DFT results

According to r²SCAN, InGaAlAsSb2 [C222] has a density of states within about 0.4 eV of the Fermi level of 0.353 states/eV per atom.
At the PBE level, ZnSiN2 [P21/c] shows a static dielectric constant of 9.8.
At the PBEsol level, a neutral F self-interstitial in RbKRhF6 [F-43m, #216] (36-atom cell) shows a net spin moment of the cell of 5 μB and a largest spin moment on one atom of 0.768 μB.
According to HSE06@PBE, a (0 0 1) slab of baddeleyite-type hafnium oxide (10.5 Å film) has an ionization potential of 8.43 eV.
At the PBE0@PBE level, wurtzite AlN [P63mc] shows a theoretical widest gap near the Fermi level of 6.038 eV and a theoretical gap between filled and empty levels of 6.038 eV. As measured, it has a band gap of 6.2 eV (2H, 300 K).
According to PET-MAD-S 1.6 (machine-learned potential), the (11-20) surface of SnGe4Si [P3m1] (8.2 Å film, hydrogen-capped) has a surface energy relative to the bulk and H2 molecules of 0.350 J/m².
According to PBEsol, a (11-20) slab of ordered Mg0.75Zn0.25O [R-3m, #166] (7.5 Å film) has an electron affinity of 3.28 eV.
At the PBEsol level, a sheet of ordered W0.5Mo0.5STe [Cm, #8] (3 layers) (remark: doubtful) shows a work function of 3.27 eV.
According to optB88-vdW, In2GaP3 [P3m1, #156] (remark: doubtful: it includes the strain energy of another functional's geometry) has a formation energy of -0.24 eV/atom.
At the PET-OMAD-S (machine-learned potential) level, the (001) surface of Hf2TaC3 [Immm] (14.5 Å film) shows a surface energy of 3.37 J/m2.
At the mBJ level, a neutral missing N atom (next to 1 Ge and 2 Si) in ordered Ge1.5Si1.5N4 [R3, #146] (28-atom cell) (remark: doubtful) shows a theoretical widest gap near the Fermi level of 1.598 eV.
At the r²SCAN level, Pt substituting for Ru in RuIr [R-3m] (1 in 16) shows a substitution energy of 0.03 eV.